DFT results

Within rev-vdW-DF2, Rh(C₂H₄)₂–acac bond cleavage in Rh(C₂H₄)₂(acac)*, leaving Rh(C₂H₄)₂* and acac*, on Rh(111) (acac: acetylacetonate) (remark: it probably has a faster way to split) is found to have a Rh-O bond length in the transition state (breaking bond) of 2.90 Å, a magnitude of the imaginary vibrational wavenumber at the saddle point, slab kept rigid of 41 cm-1, a net atomic Bader charges summed over the adsorbate in the transition state of -0.50 e and a ΔE_ZPE‡ for the forward reaction of -0.05 eV.